formula & space group & case & functional & remark & highest zone-center phonon frequency [cm-1] \\
\hline
Ag$_5$Pd & P$\bar{6}$2m & - & PET-OMAD-S (machine-learned potential) & without LO-TO splitting & 179 \\
NbGa & Cmcm & - & GGA-PBEsol & without LO-TO splitting & 304 \\
ordered Cd$_{0.875}$Zn$_{0.125}$Se & P3m1 & - & GGA-PBEsol & without LO-TO splitting & 220 \\
TaWMo2Si8 & Pmmm & - & GGA-PBEsol & without LO-TO splitting & 434 \\
magnesium germanium phosphide (MgGeP$_2$) & P$\bar{4}$m2 & - & GGA-PBEsol & without LO-TO splitting & 386 \\
BaZnOTe & P6$_3$mc & - & GGA-PBEsol & without LO-TO splitting & 557 \\
LiBaP & P4/nmm & - & SevenNet-l3i5 (machine-learned potential) & without LO-TO splitting & 343 \\
CoNi$_3$Pd$_2$ & P3m1 & - & r²SCAN & without LO-TO splitting & 280 \\
Li$_2$TlBiO$_4$ & I$\bar{4}$2m & - & MACE-MPA-0 (machine-learned potential) & without LO-TO splitting & 450 \\
K2NiF4-type dicalcium silicate & - & shear strain of +1.5% between the [001] and [100] directions & GGA-PBEsol & without LO-TO splitting & 737 \\
Sn4S5 & I4/m & - & HSE & without LO-TO splitting & 211 \\
CdSb-type zinc monoarsenide & - & under an applied pressure of 12 GPa & r²SCAN & without LO-TO splitting & 293 \\